Computed values

crystal	case	theory	remark	result
bare Cu(111) slab	C atom (in CH3; bonded to 3 H, and to 3 Cu of the surface; one of 2 alike) of reacted InMe3 (split into CH3In (on Cu) and 2 × CH3 (on Cu)), adsorbate coverage of 1.14 per nm²	RPBE ΔSCF on r2SCAN+rVV10 geometries	its lab check passed, but had no case like this; other products may be lower	C 1s XPS peak position on a Fermi-referenced binding-energy scale calibrated with one measured line 283.82 eV
hydroxylated α-Al2O3(0001) surface with 15.3 bridging OH groups per nm²	C atom (in C2H6In; bonded to 3 H and In; one of 2 alike) of the adsorbed product of the step O-H* + InMe3 → O-InMe2* + CH4, adsorbate coverage of 0.73 per nm²	r2SCAN ΔSCF on r2SCAN+rVV10 geometries	its lab check passed, but had no case like this; the product may have lower forms	C 1s BE (vs. E_vac of the adsorbate-free surface, one-point calibration to experiment) 288.18 eV
a-SiO2 functionalized with OH at 4.1 groups/nm²	C atom (in C4H12NSi; bonded to 2 H, N and C; one of 2 alike) of the adsorbed product of the step O-H* + SiH2(NEt2)2 → O-SiH2(NEt2)* + HNEt2, adsorbate coverage of 0.69 per nm²	r2SCAN ΔSCF on r2SCAN+rVV10 geometries	its lab check passed, but had no case like this; one small patch, and a learned potential made the glass; the surface is metastable, as it has a lower form; the product may have lower forms	C 1s BE (vs. E_vac of the adsorbate-free surface, one-point calibration to experiment) 291.14 eV
pristine (001) facet of C54-type TiSi2	C atom (bonded to O and W; C-O 1.14 Å, C-W 2.08 Å) of intact adsorbed W(CO)6, adsorbate coverage of 0.64 per nm²	r2SCAN ΔSCF on r2SCAN+rVV10 geometries	its lab check passed, but had no case like this; the thin slab distorts; the surface is metastable, as it has a lower form; at best metastable, as a reacted form is lower	C 1s XPS peak position on a Fermi-referenced binding-energy scale calibrated with one measured line 286.33 eV
bare Ru(0001) slab	C atom (in C14H16Ru; bonded to 2 H and 2 C; one of 2 alike) of reacted Ru(EtCp)2 (split into C14H16Ru (on Ru) and 2 × H (on Ru)), adsorbate coverage of 0.99 per nm²	RPBE ΔSCF on r2SCAN+rVV10 geometries	its lab check passed, but had no case like this; other products may be lower; the hole is probably overscreened in this small cell; a charge-transfer final state, so the main line may lie higher	C 1s XPS peak position on a Fermi-referenced binding-energy scale calibrated with one measured line 285.72 eV
bare Rh(111) slab	C atom (bonded to 2 H, C and S) of intact adsorbed BuSH, adsorbate coverage of 1.01 per nm²	RPBE ΔSCF on r2SCAN+rVV10 geometries	its lab check passed, but had no case like this; at best metastable, as a reacted form is lower	C 1s XPS peak position on a Fermi-referenced binding-energy scale calibrated with one measured line 284.97 eV
pristine (-111) facet of m-ZrO2	C atom (bonded to 3 H and C; one of 4 alike) of intact adsorbed Hf(NEtMe)4, adsorbate coverage of 0.75 per nm²	r2SCAN ΔSCF on r2SCAN+rVV10 geometries	its lab check passed, but had no case like this	C 1s BE (vs. E_vac of the adsorbate-free surface, one-point calibration to experiment) 289.76 eV
pristine TiN(100)	C atom (in C3H8N; bonded to 3 H and C) of the adsorbed product of the step Hf(NEtMe)4 → Hf(NEtMe)3* + NEtMe*, adsorbate coverage of 0.86 per nm²	PBEsol ΔSCF on r2SCAN+rVV10 geometries	its lab check passed, but had no case like this; the product may have lower forms; the hole is probably overscreened in this small cell	C 1s XPS peak position on a Fermi-referenced binding-energy scale calibrated with one measured line 285.69 eV
Mo(110), with half a layer of O in threefold hollows (2×1)	C atom (bonded to H and 2 C) of intact adsorbed acetylacetone (enol), coverage 0.89 per nm²	r2SCAN ΔSCF on r2SCAN+rVV10 geometries	its lab check passed, but had no case like this; at best metastable, as a reacted form is lower	C 1s XPS peak position on a Fermi-referenced binding-energy scale calibrated with one measured line 284.34 eV
(2×2) phase of fcc-site O on Ir(111) at 1/4 ML coverage	C atom (bonded to H, 2 C and Ir; one of 7 alike) of intact adsorbed (1,3-cyclohexadiene)(methylcyclopentadienyl)iridium, adsorbate coverage of 0.98 per nm²	PBEsol ΔSCF on r2SCAN+rVV10 geometries	its lab check passed, but had no case like this	C 1s XPS peak position on a Fermi-referenced binding-energy scale calibrated with one measured line 284.79 eV
gaseous bis(bis(trimethylsilyl)amido)germanium (Ge(hmds)2)	C atom (bonded to 3 H and Si; one of 12 alike), isolated-molecule calculation	HSE06 ΔSCF on r2SCAN+rVV10 geometries	-	EB(C 1s) (E_vac = 0, calibrated to one experimental line) 289.37 eV; ΔBE(C 1s) vs. gas-phase CH4 (reference C bonded to 4 H) -1.47 eV
clean CoSi2(111) with the surface stacking sequence Si/Co/Si	C atom (bonded to 3 F and C; 2.7 Å above the adsorbate-free surface's top heavy atom) of intact adsorbed hexafluoroacetylacetone (enol), adsorbate coverage of 0.91 per nm²	RPBE ΔSCF on r2SCAN+rVV10 geometries	its lab check passed, but had no case like this	C 1s XPS peak position on a Fermi-referenced binding-energy scale calibrated with one measured line 291.16 eV
hydroxylated hexagonal La2O3(0001), with 10.0 OH per nm²	C atom (in C2H5S; bonded to 3 H and C) of reacted EtSH (split into C2H5S (on La) and H (on O)), coverage 0.83 per nm²	PBEsol ΔSCF on r2SCAN+rVV10 geometries	its lab check passed, but had no case like this; one of several forms of this termination; the surface is metastable, as it has a lower form; other products may be lower; a little less sure, as it converged slowly	C 1s BE (vs. E_vac of the adsorbate-free surface, one-point calibration to experiment) 288.77 eV
hydroxylated monoclinic HfO2(001), with 7.6 bridging OH per nm²	C atom (in C3H9Si; bonded to 3 H and Si; one of 3 alike) of the adsorbed product of the step O-H* + SiMe3(NMe2) → O-SiMe3* + HNMe2, coverage 0.95 per nm²	HSE06 ΔSCF on r2SCAN+rVV10 geometries	its lab check passed, but had no case like this; the product may have lower forms	C 1s BE (vs. E_vac of the adsorbate-free surface, one-point calibration to experiment) 289.03 eV
pristine RuAl(110)	C atom (in C8H12Pt; bonded to 3 H and C) of reacted Pt(MeCp)Me3 (split into C8H12Pt (on Al and Ru), CH3 (on Al and Ru) and H (on Ru)), adsorbate coverage of 1.00 per nm²	RPBE ΔSCF on r2SCAN+rVV10 geometries	its lab check passed, but had no case like this; other products may be lower	C 1s XPS peak position on a Fermi-referenced binding-energy scale calibrated with one measured line 284.52 eV
clean NiSi(010) surface (indexed in Pnma with b as the shortest axis)	C atom (in C2H5S; bonded to 2 H, C and S) of reacted EtSH (split into C2H5S (on Si) and H (on Si)), adsorbate coverage of 0.89 per nm²	RPBE ΔSCF on r2SCAN+rVV10 geometries	its lab check passed, but had no case like this; the thin slab distorts; the surface is metastable, as it has a lower form; other products may be lower	C 1s XPS peak position on a Fermi-referenced binding-energy scale calibrated with one measured line 284.96 eV